DFT results

Ru3Sb (Pmmn) by MACE-MPA-0 (machine-learned potential) -> lowest optical phonon at the zone centre (negative if imaginary) 35.47 cm⁻¹